{"compound": "As1 Ba4 S3", "space_group": "#221", "system": "ε_biax = +3.6% in the (111) plane", "method": "TASK", "density of states within about 0.2 eV of the Fermi energy [states/eV per atom]": 0.584}